V4Au2C2N in P-3m1 | r²SCAN (remark: the magnetic order is undecided) | largest atomic moment: 0.34 μB | magnetisation: 0.00 T | size of the spin polarisation at Fermi level: 0.00 % | lead of parallel spins over the best other order: -2 meV per magnetic atom
Sr6Mg2Sb2Te5 in R-3m | r2SCAN+rVV10 | net moment: 0.00 μB per atom
HfAl2 in I41/amd, (116) surface | r²SCAN | work function: 4.41 eV
Li4YbMg4 in I4/mmm | r²SCAN | volume: 23.0 Å³ per atom
Ge2Si in P-42m, (3 1 3)-oriented surface | r²SCAN | surface energy: 1.25 J/m²
LiAl3 in I4/mmm, (2 1 3)-oriented surface | r²SCAN | work function: 3.77 eV
BaSrSiO4 in Pnma, (1 0 0)-oriented surface | r²SCAN | surface energy: 0.82 J/m²
ScInSe2 in P6_3/mmc, (0001)-oriented surface | r2SCAN+rVV10 | surface energy: 0.25 J/m²